| compound | symmetry | theory | result |
|---|---|---|---|
| Pt2TaAl | P4/mmm | r²SCAN | ω$_p$ 5.88 eV; rms electron group velocity at E$_F$ 5.88 ×10⁵ m/s; ρ·λ 9.10 ×10⁻¹⁶ Ω m²; minimum plasma frequency 5.47 eV; max. plasma freq. 6.07 eV; ρ$_{0λ}$ along the best axis 8.20 ×10⁻¹⁶ Ω m² |
| Hf$_3$Ga$_3$Al$_2$ | Cmcm, No. 63 | r²SCAN | ω$_p$ 2.81 eV; rms electron group velocity at E$_F$ 4.34 ×10⁵ m/s; ρ·λ 29.1 ×10⁻¹⁶ Ω m²; minimum plasma frequency 2.55 eV; max. plasma freq. 3.03 eV; ρ$_{0λ}$ along the best axis 25.7 ×10⁻¹⁶ Ω m² |
| Y$_2$SiAs | Cmcm, No. 63 | r²SCAN | ω$_p$ 2.59 eV; rms electron group velocity at E$_F$ 4.61 ×10⁵ m/s; ρ·λ 35.0 ×10⁻¹⁶ Ω m²; minimum plasma frequency 2.18 eV; max. plasma freq. 3.24 eV; ρ$_{0λ}$ along the best axis 20.7 ×10⁻¹⁶ Ω m² |
| Sc5Mg2Pt2Ag | P4/mbm | r²SCAN | ω$_p$ 2.69 eV; rms electron group velocity at E$_F$ 3.19 ×10⁵ m/s; ρ·λ 24.1 ×10⁻¹⁶ Ω m²; minimum plasma frequency 1.93 eV; max. plasma freq. 3.77 eV; ρ$_{0λ}$ along the best axis 14.9 ×10⁻¹⁶ Ω m² |
| La$_2$Pd$_5$Ge | I4mm, No. 107 | r²SCAN | ω$_p$ 1.29 eV; rms electron group velocity at E$_F$ 3.07 ×10⁵ m/s; ρ·λ 120 ×10⁻¹⁶ Ω m²; minimum plasma frequency 1.22 eV; max. plasma freq. 1.33 eV; ρ$_{0λ}$ along the best axis 117 ×10⁻¹⁶ Ω m² |
| Y3Ni7Zn2 | R-3m | r²SCAN | ω$_p$ 2.87 eV; rms electron group velocity at E$_F$ 3.04 ×10⁵ m/s; ρ·λ 19.4 ×10⁻¹⁶ Ω m²; minimum plasma frequency 2.24 eV; max. plasma freq. 3.83 eV; ρ$_{0λ}$ along the best axis 11.6 ×10⁻¹⁶ Ω m² |
| Ca$_3$Pd$_4$Si$_4$ | I$\bar{4}$3m, No. 217 | r²SCAN | ω$_p$ 3.80 eV; rms electron group velocity at E$_F$ 5.04 ×10⁵ m/s; ρ·λ 18.0 ×10⁻¹⁶ Ω m² |
| MnRhAl$_2$ | P4/mmm, No. 123 | r²SCAN | ω$_p$ 3.92 eV; rms electron group velocity at E$_F$ 4.70 ×10⁵ m/s; ρ·λ 15.3 ×10⁻¹⁶ Ω m²; minimum plasma frequency 3.12 eV; max. plasma freq. 5.15 eV; ρ$_{0λ}$ along the best axis 8.68 ×10⁻¹⁶ Ω m² |
| Sr$_2$PtP$_2$ | C2/m, No. 12 | r²SCAN | ω$_p$ 2.71 eV; rms electron group velocity at E$_F$ 4.89 ×10⁵ m/s; ρ·λ 35.8 ×10⁻¹⁶ Ω m²; minimum plasma frequency 0.80 eV; max. plasma freq. 4.35 eV; ρ$_{0λ}$ along the best axis 14.9 ×10⁻¹⁶ Ω m² |
| Zr$_4$Co$_2$Ga$_5$ | P2/m, No. 10 | r²SCAN | ω$_p$ 2.60 eV; rms electron group velocity at E$_F$ 3.20 ×10⁵ m/s; ρ·λ 24.9 ×10⁻¹⁶ Ω m²; minimum plasma frequency 1.80 eV; max. plasma freq. 3.55 eV; ρ$_{0λ}$ along the best axis 14.1 ×10⁻¹⁶ Ω m² |
| SrBiSb$_2$ | P4/mmm, No. 123 | r2SCAN+rVV10 | ω$_p$ 7.00 eV; rms electron group velocity at E$_F$ 10.7 ×10⁵ m/s; ρ·λ 11.4 ×10⁻¹⁶ Ω m²; minimum plasma frequency 6.59 eV; max. plasma freq. 7.20 eV; ρ$_{0λ}$ along the best axis 10.8 ×10⁻¹⁶ Ω m² |
| Y3ScAs4 | Cmmm | r²SCAN | ω$_p$ 1.79 eV; rms electron group velocity at E$_F$ 5.86 ×10⁵ m/s; ρ·λ 93.8 ×10⁻¹⁶ Ω m²; minimum plasma frequency 1.71 eV; max. plasma freq. 1.94 eV; ρ$_{0λ}$ along the best axis 81.6 ×10⁻¹⁶ Ω m² |
| Mg$_{11}$Au$_4$In$_9$ | Cmmm, No. 65 | r²SCAN | ω$_p$ 5.91 eV; rms electron group velocity at E$_F$ 9.04 ×10⁵ m/s; ρ·λ 13.6 ×10⁻¹⁶ Ω m²; minimum plasma frequency 5.14 eV; max. plasma freq. 7.13 eV; ρ$_{0λ}$ along the best axis 10.3 ×10⁻¹⁶ Ω m² |
| La$_3$Pt$_4$Au$_2$ | C2/m, No. 12 | r²SCAN | ω$_p$ 3.20 eV; rms electron group velocity at E$_F$ 4.43 ×10⁵ m/s; ρ·λ 22.9 ×10⁻¹⁶ Ω m²; minimum plasma frequency 2.50 eV; max. plasma freq. 3.52 eV; ρ$_{0λ}$ along the best axis 19.0 ×10⁻¹⁶ Ω m² |
| BaTa2F11 | Ibam | r²SCAN | ω$_p$ 0.38 eV; rms electron group velocity at E$_F$ 1.40 ×10⁵ m/s; ρ·λ 494 ×10⁻¹⁶ Ω m²; minimum plasma frequency 0.05 eV; max. plasma freq. 0.59 eV; ρ$_{0λ}$ along the best axis 215 ×10⁻¹⁶ Ω m² |
| CuTi$_4$S$_8$ | R$\bar{3}$m, No. 166 | r²SCAN | ω$_p$ 2.06 eV; rms electron group velocity at E$_F$ 2.50 ×10⁵ m/s; ρ·λ 30.2 ×10⁻¹⁶ Ω m²; minimum plasma frequency 0.81 eV; max. plasma freq. 2.46 eV; ρ$_{0λ}$ along the best axis 21.5 ×10⁻¹⁶ Ω m² |
| Ca$_2$Pd$_6$Sn | C2/m, No. 12 | r²SCAN | ω$_p$ 3.47 eV; rms electron group velocity at E$_F$ 5.58 ×10⁵ m/s; ρ·λ 23.7 ×10⁻¹⁶ Ω m²; minimum plasma frequency 3.21 eV; max. plasma freq. 3.89 eV; ρ$_{0λ}$ along the best axis 19.1 ×10⁻¹⁶ Ω m² |
| Pd8AuTe2 | C2/m | r²SCAN | ω$_p$ 3.79 eV; rms electron group velocity at E$_F$ 4.47 ×10⁵ m/s; ρ·λ 16.4 ×10⁻¹⁶ Ω m²; minimum plasma frequency 3.35 eV; max. plasma freq. 4.00 eV; ρ$_{0λ}$ along the best axis 14.5 ×10⁻¹⁶ Ω m² |
| Ba$_2$EuO$_4$ | I4/mmm, No. 139 | r²SCAN | ω$_p$ 1.87 eV; rms electron group velocity at E$_F$ 4.03 ×10⁵ m/s; ρ·λ 57.5 ×10⁻¹⁶ Ω m²; minimum plasma frequency 0.02 eV; max. plasma freq. 2.29 eV; ρ$_{0λ}$ along the best axis 38.3 ×10⁻¹⁶ Ω m² |
| Sc6InAs2Te3 | C2/m | r²SCAN | ω$_p$ 2.60 eV; rms electron group velocity at E$_F$ 3.94 ×10⁵ m/s; ρ·λ 31.2 ×10⁻¹⁶ Ω m²; minimum plasma frequency 2.11 eV; max. plasma freq. 2.86 eV; ρ$_{0λ}$ along the best axis 25.2 ×10⁻¹⁶ Ω m² |
| VCoAl | Cmcm, No. 63 | r²SCAN | ω$_p$ 3.19 eV; rms electron group velocity at E$_F$ 3.28 ×10⁵ m/s; ρ·λ 17.2 ×10⁻¹⁶ Ω m²; minimum plasma frequency 1.62 eV; max. plasma freq. 4.23 eV; ρ$_{0λ}$ along the best axis 10.4 ×10⁻¹⁶ Ω m² |
| Fe$_3$Au$_2$ | I4/mmm, No. 139 | r²SCAN | ω$_p$ 6.61 eV; rms electron group velocity at E$_F$ 7.33 ×10⁵ m/s; ρ·λ 10.2 ×10⁻¹⁶ Ω m²; minimum plasma frequency 6.16 eV; max. plasma freq. 6.82 eV; ρ$_{0λ}$ along the best axis 8.90 ×10⁻¹⁶ Ω m² |
| La$_8$Co$_2$Pt$_3$ | C2/m, No. 12 | r²SCAN | ω$_p$ 2.32 eV; rms electron group velocity at E$_F$ 2.88 ×10⁵ m/s; ρ·λ 28.3 ×10⁻¹⁶ Ω m²; minimum plasma frequency 2.14 eV; max. plasma freq. 2.42 eV; ρ$_{0λ}$ along the best axis 25.6 ×10⁻¹⁶ Ω m² |
| ordered NiGa$_{0.5}$Al$_{0.5}$ | Fm$\bar{3}$m, No. 225 | r²SCAN | ω$_p$ 7.32 eV; rms electron group velocity at E$_F$ 7.77 ×10⁵ m/s; ρ·λ 7.25 ×10⁻¹⁶ Ω m² |
| Fe2IrPt8 | C2/m | r²SCAN | ω$_p$ 3.59 eV; rms electron group velocity at E$_F$ 2.83 ×10⁵ m/s; ρ·λ 12.5 ×10⁻¹⁶ Ω m²; minimum plasma frequency 2.89 eV; max. plasma freq. 3.97 eV; ρ$_{0λ}$ along the best axis 9.94 ×10⁻¹⁶ Ω m² |
| Ir$_2$AgZn$_9$ | P4/mmm, No. 123 | r²SCAN | ω$_p$ 5.75 eV; rms electron group velocity at E$_F$ 8.19 ×10⁵ m/s; ρ·λ 12.7 ×10⁻¹⁶ Ω m²; minimum plasma frequency 4.19 eV; max. plasma freq. 6.38 eV; ρ$_{0λ}$ along the best axis 10.5 ×10⁻¹⁶ Ω m² |
| ZrNb2Ru3 | Cmmm | r²SCAN | ω$_p$ 4.88 eV; rms electron group velocity at E$_F$ 3.94 ×10⁵ m/s; ρ·λ 9.20 ×10⁻¹⁶ Ω m²; minimum plasma frequency 3.67 eV; max. plasma freq. 5.42 eV; ρ$_{0λ}$ along the best axis 7.27 ×10⁻¹⁶ Ω m² |
| Nb$_5$Pd$_2$ | I4/mmm, No. 139 | r²SCAN | ω$_p$ 5.12 eV; rms electron group velocity at E$_F$ 4.44 ×10⁵ m/s; ρ·λ 8.96 ×10⁻¹⁶ Ω m²; minimum plasma frequency 3.71 eV; max. plasma freq. 5.70 eV; ρ$_{0λ}$ along the best axis 7.07 ×10⁻¹⁶ Ω m² |
| Zr3ZnC2 | P63/mmc | r²SCAN | ω$_p$ 3.31 eV; rms electron group velocity at E$_F$ 4.13 ×10⁵ m/s; ρ·λ 20.4 ×10⁻¹⁶ Ω m²; minimum plasma frequency 1.88 eV; max. plasma freq. 3.83 eV; ρ$_{0λ}$ along the best axis 15.7 ×10⁻¹⁶ Ω m² |
| LaAu3Al3 | Pmmn | r²SCAN | ω$_p$ 4.29 eV; rms electron group velocity at E$_F$ 5.57 ×10⁵ m/s; ρ·λ 16.7 ×10⁻¹⁶ Ω m²; minimum plasma frequency 3.54 eV; max. plasma freq. 5.02 eV; ρ$_{0λ}$ along the best axis 12.7 ×10⁻¹⁶ Ω m² |
| AuTaTe$_5$ | Cmcm, No. 63 | r2SCAN+rVV10 | ω$_p$ 3.74 eV; rms electron group velocity at E$_F$ 7.05 ×10⁵ m/s; ρ·λ 26.9 ×10⁻¹⁶ Ω m²; minimum plasma frequency 1.02 eV; max. plasma freq. 4.95 eV; ρ$_{0λ}$ along the best axis 15.3 ×10⁻¹⁶ Ω m² |
| Mn$_5$Co | C2/m, No. 12 | r²SCAN | ω$_p$ 3.37 eV; rms electron group velocity at E$_F$ 3.47 ×10⁵ m/s; ρ·λ 16.2 ×10⁻¹⁶ Ω m²; minimum plasma frequency 1.80 eV; max. plasma freq. 3.96 eV; ρ$_{0λ}$ along the best axis 11.9 ×10⁻¹⁶ Ω m² |